First-principles data

| compound | symmetry | system | theory | remark | result |
|---|---|---|---|---|---|
| NiAu2CuSn2 | Immm | +1.5% uniaxial strain along [001] | AM05 | - | density of states within about 0.2 eV of the Fermi level 0.432 states/eV per atom |
| Li3Bi | Immm | - | PET-OMAD-S (machine-learned potential) | - | volume 18 Å³ per atom |
| La2PtCu | Amm2 | - | PBEsol | - | lowest optical phonon at the zone centre (negative if imaginary) 68.28 cm⁻¹ |
| Li2ZrF6 | P-31m | - | PBEsol | without LO-TO splitting | highest zone-center phonon frequency 571 cm⁻¹ |
| ZnSbP | I212121 | on the lattice of ZnAsP | LDA | - | density of states within about 0.2 eV of the Fermi level 0.012 states/eV per atom |
| MgAg2SiSe4 | I-42m | - | BEEF-vdW | - | mean electron effective mass 0.13 electron masses |
| Ga2AlP2As | Cm | - | PBEsol | - | computed band gap 1.4 eV |
| Rb2ZrCl2Br4 | C2/m | uniaxial strain ∥ [010]: +1% | DD-RSH-CAM | - | computed smallest direct gap 5.712 eV |